Relaxed structures from a DFT study of an In vacancy near the interface of Al2O3 on In-terminated InP(001)

They can include metastable forms and reference structures, such as a clean host or a free molecule. Learned potentials proposed many of the starting structures, and made any amorphous part.

A periodic cell (Al116H4In111O196P96, charge -1), relaxed in HSE06:
523
Lattice="11.8136 11.8136 0 -11.8136 11.8136 0 0.3338 0.4991 31.6408" pbc="T T T"
In -5.392 5.703 0.031
O -3.959 10.805 0.101
O 7.882 10.823 0.103
In 0.51 11.93 0.063
In -11.307 11.955 0.084
In -2.851 14.883 0.139
In -2.835 3.074 0.172
In 2.739 3.333 0.248
In -0.307 6.295 0.163
In 2.74 15.129 0.239
In -0.338 18.136 0.177
In -5.744 11.834 0.45
In 6.081 11.836 0.444
In 2.932 9.08 0.948
In -2.901 9.206 0.886
In 8.92 9.228 0.919
In -8.89 9.096 0.988
P 4.526 4.74 1.578
P 4.521 16.537 1.586
P -1.513 4.647 1.714
P -4.387 13.576 1.711
P 7.428 13.574 1.721
P -1.526 16.454 1.696
P 1.552 1.707 1.833
P 1.375 7.408 1.842
P -4.488 7.463 1.789
P 7.32 7.468 1.77
P 1.548 13.501 1.817
P -1.176 10.745 1.853
P 10.645 10.761 1.886
P 1.365 19.226 1.858
P 4.548 10.606 2.028
P -7.263 10.614 2.06
In 0.015 3.187 3.211
In 3.07 6.07 3.237
In -2.831 12.097 3.215
In 8.976 12.107 3.239
In 0.014 14.989 3.187
In -5.899 15.069 3.167
In 5.912 15.064 3.177
In 3.071 17.875 3.239
In -2.952 6.079 3.283
In 0.054 9.094 3.321
In -2.962 17.889 3.266
In -5.827 8.968 3.389
In 5.979 8.97 3.371
In -8.831 12.129 3.41
In 2.983 12.118 3.387
In 0.054 20.913 3.351
P 1.56 4.608 4.706
P -1.429 7.563 4.735
P -4.29 10.543 4.7
P 7.505 10.545 4.7
P 1.56 16.403 4.692
P -1.444 19.37 4.738
P -1.429 1.759 4.78
P -4.411 4.618 4.768
P -7.37 7.555 4.81
P 4.441 7.564 4.801
P -10.244 10.54 4.832
P 1.567 10.534 4.8
P -7.259 13.573 4.767
P -1.421 13.558 4.758
P 4.549 13.556 4.756
P -4.411 16.431 4.763
In 0.045 0.236 6.238
In 3.024 3.178 6.246
In 0.095 6.109 6.201
In -2.859 9.068 6.233
In 8.928 9.063 6.228
In -5.787 12.013 6.195
In 0.052 12.032 6.221
In 6.005 12.008 6.203
In -2.902 14.984 6.25
In 3.017 14.964 6.238
In 0.092 17.901 6.181
In -2.912 3.186 6.275
In -5.845 6.098 6.273
In 5.962 6.103 6.258
In -8.785 9.061 6.312
In 3.017 9.075 6.295
P 1.55 1.696 7.717
P 4.492 4.637 7.74
P -1.391 4.66 7.712
P -4.339 7.593 7.712
P 1.543 7.575 7.727
P 7.444 7.598 7.714
P -7.256 10.545 7.712
P -1.384 10.53 7.714
P 10.397 10.539 7.706
P 4.527 10.551 7.718
P -4.332 13.467 7.722
P 1.56 13.471 7.712
P 7.447 13.478 7.727
P -1.37 16.436 7.694
P 4.489 16.423 7.728
P 1.534 19.358 7.722
In -2.845 17.928 9.149
In 0.083 3.188 9.208
In -2.837 6.149 9.216
In 3.031 6.121 9.224
In -5.786 9.07 9.217
In 0.08 9.055 9.223
In 5.96 9.056 9.224
In -8.771 12.011 9.165
In -2.843 11.999 9.218
In 3.019 11.987 9.22
In 8.923 12 9.207
In 0.084 14.939 9.202
In -5.82 14.957 9.177
In 5.966 14.951 9.213
In 3.01 17.872 9.211
In 0.049 20.853 9.175
P -4.342 4.645 10.637
P -7.296 13.477 10.642
P -4.295 16.431 10.609
P 4.515 19.366 10.628
P 1.537 22.341 10.617
P -1.389 1.671 10.652
P 1.53 4.689 10.709
P -1.359 7.586 10.736
P 4.501 7.573 10.722
P -4.275 10.501 10.708
P 1.544 10.52 10.71
P 7.449 10.524 10.692
P -1.331 13.434 10.702
P 4.493 13.471 10.693
P 1.553 16.392 10.715
P -1.4 19.378 10.678
In -2.847 3.187 12.106
In 3.028 3.161 12.084
In -5.773 12.023 12.103
In 11.883 11.981 12.131
In -2.829 14.952 12.098
In -5.734 17.903 12.115
In 6.009 17.931 12.135
In 2.992 20.82 12.054
In 2.962 9.014 12.222
In 8.907 9.016 12.158
In 5.977 12.009 12.181
In 2.994 14.874 12.223
In 0.07 17.889 12.169
In 0.123 6.171 12.304
In -2.734 9.116 12.278
In 0.048 11.913 12.296
P -7.312 10.477 13.448
P -7.173 16.334 13.506
P 1.527 1.711 13.557
P -4.308 7.572 13.608
P 4.493 10.479 13.595
P 10.374 10.511 13.607
P -4.261 13.473 13.572
P 7.489 13.55 13.568
P -1.371 16.379 13.649
P 4.507 16.433 13.582
P 1.539 19.408 13.623
P -1.403 4.625 13.656
P -4.312 19.343 13.688
P 1.586 13.376 13.785
P 1.6 7.585 13.88
P -1.18 10.354 13.876
In -8.766 11.972 14.861
In 3.362 6.094 14.991
In -5.795 9.126 14.976
In -2.779 11.95 15.009
In 3.029 17.891 15.047
In 0.005 3.093 15.126
In 5.892 8.984 15.111
In 8.907 12.039 15.052
In -5.762 14.894 15.063
In 6.003 15.001 15.062
In -0.032 20.801 15.107
In -2.823 6.146 15.15
In 3.119 11.836 15.246
In 0.069 14.916 15.19
In -2.839 17.811 15.168
In 0.619 8.579 16.183
P 1.924 4.361 16.293
P 7.28 10.698 16.437
P -7.036 13.079 16.376
P 4.61 19.369 16.446
P 1.412 22.526 16.365
P -4.48 10.712 16.458
P 4.739 13.324 16.481
P 10.382 13.425 16.643
P -4.382 16.354 16.649
P 7.472 16.398 16.616
P 1.591 16.458 16.584
P 4.363 7.683 16.658
P -1.42 13.408 16.656
P -1.302 19.217 16.723
P -1.422 7.253 16.933
P 1.945 10.634 17.33
In 2.956 20.895 17.445
In 8.822 9.068 17.523
In -3.004 9.04 17.555
In -8.647 14.409 17.628
In 3.052 14.692 17.674
In 6.22 6.484 17.818
In -5.489 6.387 17.963
In -2.996 14.761 18.145
In 0.293 0.413 18.151
O 1.231 7.638 18.228
In 8.828 14.796 18.15
In 1.542 5.64 18.314
In 0.238 12.284 18.253
In -5.723 12.048 18.447
In 6.085 12.141 18.405
In 0.492 17.934 18.413
O 1.483 19.73 18.365
O -4.582 8.082 18.616
O 7.312 8.058 18.578
O 2.83 10.325 18.629
O 1.495 1.997 18.777
O 1.477 13.862 18.812
O 7.76 13.213 19.149
O -7.411 15.088 19.137
O -4.077 13.192 19.152
O 4.392 15.127 19.184
H -2.222 3.965 19.339
O -9.179 10.122 19.295
O 8.6 10.212 19.337
H -2.213 15.783 19.299
O -3.305 10.222 19.383
O 3.26 5.892 19.625
Al 0.725 8.242 19.749
O 5.599 10.243 19.72
O -7.528 12.481 19.727
O 4.298 12.512 19.687
O 3.321 17.788 19.7
Al 1.277 20.772 19.747
O -6.247 10.231 19.8
O 0.701 4.575 19.921
O -0.708 9.209 19.947
Al -4.757 9.264 19.915
Al 7.095 9.275 19.852
O 0.649 16.418 19.92
O -5.834 17.659 19.878
Al 4.583 4.778 19.954
Al 3.9 10.837 20.038
Al 4.539 16.623 20.024
O 6.017 17.617 19.977
O -0.418 21.163 19.988
O 11.483 11.795 20.074
Al 1.094 2.872 20.245
O -0.342 11.685 20.161
Al 10.058 10.649 20.305
Al -1.847 10.657 20.333
Al -7.9 10.84 20.303
Al 1.084 14.746 20.259
O -0.096 18.785 20.639
Al -7.462 14.016 20.732
Al 4.337 14.011 20.737
O -0.069 7.044 20.84
O 2.193 8.334 20.823
O -0.442 2.47 21.012
Al -3.911 13.23 20.957
Al 7.909 13.233 20.954
O -0.454 14.261 20.989
Al 3.033 6.824 21.092
O -5.611 13.992 21.125
O 6.195 13.979 21.131
O 2.239 20.14 21.108
O 2.568 2.906 21.218
Al 3.024 18.606 21.167
O 7.114 8.235 21.345
O -2.36 12.287 21.332
O 9.483 12.27 21.331
O 2.551 14.735 21.254
Al 0.383 5.484 21.389
Al 6.168 6.707 21.447
O -4.752 8.234 21.409
Al 0.387 17.324 21.396
Al -5.685 6.692 21.541
Al -0.885 20.161 21.495
Al -1.04 8.402 21.606
O -7.109 15.833 21.552
O 4.704 15.816 21.611
O -2.278 21.368 21.602
O -2.384 9.653 21.719
O 3.033 10.654 21.695
O -3.339 14.879 21.694
O 8.469 14.871 21.705
Al -0.51 12.593 21.783
Al 11.321 12.598 21.771
O 4.495 6.902 22.029
O -8.694 10.657 21.976
Al -1.621 3.252 22.121
O 2.075 5.654 22.084
O -4.579 11.949 22.14
O 7.264 11.96 22.144
Al -1.605 15.064 22.114
Al -5.151 15.482 22.113
Al 6.62 15.479 22.129
O 2.047 17.452 22.157
O 4.477 18.704 22.159
O 4.223 12.909 22.323
O -7.587 12.974 22.334
O -0.988 4.908 22.358
Al 2.072 9.271 22.388
O -0.953 16.7 22.385
O -10.63 12.732 22.535
O 1.169 12.704 22.53
O -4.948 17.261 22.501
Al 3.02 4.072 22.552
O 0.271 9.12 22.612
Al 3.011 15.878 22.605
O 6.855 17.25 22.569
O -2.001 19.204 22.617
Al 2.114 21.071 22.623
O -2.107 7.415 22.656
Al -3.505 8.609 22.735
Al 8.421 8.578 22.652
O 0.299 20.879 22.677
Al -5.918 12.881 22.813
Al 5.894 12.864 22.804
Al 2.773 12.066 22.93
Al -2.928 11.494 22.999
Al 8.907 11.527 23
Al -9.019 12.14 22.986
O -1.038 11.489 23.219
O 10.806 11.479 23.201
O -0.898 14.127 23.441
O -0.902 2.341 23.46
Al -1.667 6.028 23.629
O 2.806 8.104 23.583
O -5.383 14.493 23.566
O 6.423 14.477 23.571
Al -1.631 17.838 23.632
O 1.545 3.744 23.717
O 4.09 4.75 23.832
O 8.504 9.987 23.84
O 1.556 15.525 23.776
O 2.832 19.918 23.791
Al 0.956 2.057 23.935
Al 3.756 6.566 23.901
O -3.396 10.006 23.918
Al -0.053 10.277 23.944
Al 0.986 13.835 23.937
O 4.082 16.557 23.887
O 7.565 7.72 24.006
Al 3.749 18.368 23.985
Al -0.09 22.044 23.969
O -4.315 7.719 24.077
O 1.81 10.374 24.074
O -3.061 12.927 24.141
O 8.771 12.93 24.155
Al -4.658 17.847 24.203
O 1.739 22.151 24.232
Al -4.68 6.02 24.267
O -2.956 17.02 24.426
O -2.965 5.215 24.461
O -0.178 6.375 24.544
O 2.732 13.012 24.503
O -9.089 13.051 24.53
O 6.095 12.244 24.585
O -5.738 12.258 24.59
O -0.162 18.166 24.591
Al 1.114 5.13 24.817
O 5.255 6.877 24.774
Al -4.552 13.556 24.787
Al 7.264 13.553 24.785
Al 1.114 16.907 24.867
O 5.235 18.649 24.892
Al 2.375 8.964 25.078
Al -1.597 13.465 25.079
Al 10.218 13.482 25.106
Al 2.344 20.79 25.25
O 2.546 6 25.302
Al -3.722 8.97 25.333
Al 8.141 8.97 25.272
Al -6.837 16.349 25.34
O 0.194 1.457 25.409
O -0.846 9.601 25.366
O 0.189 13.239 25.395
Al 4.963 16.371 25.401
O -5.107 16.595 25.378
O 6.704 16.574 25.434
O 2.544 17.762 25.393
O -0.858 21.392 25.41
O -5.524 9.584 25.638
O 6.335 9.59 25.574
O -2.41 19.417 25.746
O -2.414 7.625 25.753
Al -0.5 7.798 25.827
Al -3.371 4.146 25.913
Al -3.373 15.963 25.882
Al -0.501 19.582 25.867
O -1.665 3.351 25.985
Al 5.38 8.177 25.988
Al -8.184 13.215 26.049
Al 3.632 13.203 26.029
O -1.676 15.148 25.974
Al -6.465 8.167 26.077
Al -5.793 11.268 26.069
Al 6.041 11.259 26.062
O -7.265 14.78 26.105
O 4.539 14.78 26.133
O 1.221 8.352 26.245
O 3.69 8.767 26.214
O -4.063 14.331 26.228
O 7.772 14.317 26.229
O 0.996 4.318 26.403
O 1.191 20.132 26.381
O 3.671 20.576 26.367
O -2.145 12.299 26.485
O 9.691 12.304 26.499
O 0.974 16.104 26.457
O 4.53 11.834 26.741
O -7.3 11.84 26.752
O 4.444 5.338 26.941
O -3.261 9.741 26.913
O 8.564 9.745 26.876
Al -1.588 10.542 26.859
Al 10.236 10.539 26.877
Al 0.701 0.997 26.99
Al 0.698 12.81 26.982
O 4.442 17.14 27.024
Al 2.574 5.119 27.089
Al 2.56 16.904 27.145
Al -0.428 3.618 27.223
O -0.74 6.578 27.171
Al -2.507 6.667 27.229
O 6.536 7.463 27.188
O 0.193 11.197 27.218
Al -0.467 15.419 27.243
O -0.768 18.362 27.202
Al -2.533 18.475 27.226
O 0.21 23.01 27.241
O -5.29 7.463 27.261
O 2.344 13.249 27.289
O -9.473 13.271 27.3
O -3.205 5.078 27.445
O -4.934 12.111 27.418
O 6.897 12.104 27.415
O -3.224 16.884 27.422
Al 2.569 8.135 27.622
Al -3.439 13.127 27.586
Al 8.384 13.125 27.591
Al 2.553 19.91 27.749
Al -7.06 15.48 27.855
Al 4.759 15.463 27.893
O -0.307 2.028 28.041
O 1.9 6.481 28.026
O -0.323 13.821 28.038
O 1.885 18.249 28.116
Al 5.517 6.345 28.197
Al 7.644 8.891 28.228
O 3.019 3.831 28.324
Al -4.162 8.867 28.275
Al 5.514 18.142 28.273
O 4.136 7.598 28.413
O -1.012 9.426 28.392
O 3.016 15.605 28.361
O -1.025 21.263 28.421
Al 0.264 6.174 28.526
Al -6.467 12.217 28.544
Al 5.355 12.192 28.535
O 4.124 19.377 28.532
O 6.078 9.691 28.607
O -6.981 13.927 28.62
O 4.843 13.902 28.638
O 6.119 16.445 28.637
O -5.708 16.463 28.586
Al 0.23 17.956 28.561
O -3.007 19.31 28.649
O -2.981 7.484 28.663
O -5.71 9.68 28.686
Al 0.384 10.384 28.741
O -3.307 14.519 28.738
O 8.524 14.518 28.741
O -0.133 4.467 28.792
O 1.982 9.552 28.768
O -0.179 16.252 28.824
Al 0.38 22.208 28.776
Al 3.021 13.738 28.923
Al -8.794 13.767 28.927
Al -3.987 16.089 28.89
Al 7.847 16.089 28.915
O 1.97 21.363 28.85
O -2.643 12.158 29.045
O 9.188 12.164 29.05
O -8.157 11.973 29.336
O 3.66 11.951 29.322
Al -1.177 13.042 29.415
Al 10.641 13.072 29.418
Al 5.136 8.557 29.509
Al -6.665 8.551 29.58
Al -1.797 8.411 29.667
O 8.459 9.568 29.735
Al -1.829 20.234 29.668
O -0.324 7.129 29.802
O -3.316 9.562 29.759
O -0.372 18.93 29.818
O 6.032 7.074 29.899
Al 2.994 10.498 29.921
O -0.045 11.714 29.884
O -0.039 23.558 29.904
O -5.754 7.072 29.958
Al -8.811 10.523 29.962
Al -3.811 11.215 29.981
Al 8.022 11.227 29.987
O 6.421 12.04 30.028
O -5.401 12.063 30.03
O 1.709 2.182 30.136
O 1.699 13.955 30.131
Al 0.548 3.526 30.166
Al 0.542 15.307 30.175
O -3.729 4.83 30.634
O -3.753 16.648 30.609
O -0.934 2.534 30.712
O -7.677 9.381 30.707
O 4.126 9.351 30.659
O -0.942 14.311 30.716
H -7.58 14.903 30.827
H 4.245 14.873 30.841
O 1.264 4.758 31.203
O 1.263 16.538 31.206
O -1.452 8.424 31.424
O 2.087 10.812 31.386
O -9.711 10.853 31.428
O -1.462 20.277 31.421
In -5.077 18.036 31.626
